First-principles data

With WC, we obtain for ZrPd2 (space group I4/mmm) (in the unit cell of TiPd2) a density of states within about 0.2 eV of the Fermi level of 0.568 states/eV per atom.
With r2SCAN, we obtain for rhombohedral perovskite LaCuO3 (ε_[11-20] = -1.2%, uniaxial) a density of states within about 0.2 eV of the Fermi level of 0.253 states/eV per atom, an energy relative to the unstrained cell of 0.599 meV/atom and a uniaxial stress, positive in tension of -1.482 GPa.
Calculations on Hf2CrN3 (space group Immm) (biaxially strained by +1.5% in the (001) plane, cell otherwise fixed) with r2SCAN+rVV10 yield a density of states within about 0.2 eV of the Fermi level of 0.252 states/eV per atom, a spin polarisation near the Fermi level of -6.02 % and a largest spin moment on one atom of 2.772 μB.
With r2SCAN+rVV10, we obtain for Mn2SnSe4 (space group Cmmm) a density of states within about 0.2 eV of the Fermi level of 0.059 states/eV per atom and a largest spin moment on one atom of 4.436 μB.